At the r2SCAN+rVV10 level, the reaction O-H* + Ru(tmm)(CO)3 → O-Ru(CO)3(tmm·H)* (Ru(tmm)(CO)3 = tricarbonyl(trimethylenemethane)ruthenium) at a full inhibitor layer of (dimethylamino)dimethyl(3,3,3-trifluoropropyl)silane (bound by SiMe2(C2H4CF3)(NMe2) + H* → SiC5H10F3* + C2H7N; 2.1 per nm²), less one molecule per cell, on a-SiO<sub>2</sub> with an OH site density of 4.1 sites/nm² (1.45 nm² cell) (remark: one patch of a glass that a learned potential made; the slab has a lower form) shows an atoms-in-molecules (AIM) charge of the reacting O atom at the transition state of -1.50 e, an atoms-in-molecules (AIM) charge of the reacting H atom at the transition state of 0.31 e, an atoms-in-molecules (AIM) charge of the reacting Ru atom at the transition state of 0.98 e and an atoms-in-molecules (AIM) charge of the reacting C atom at the transition state of -0.20 e.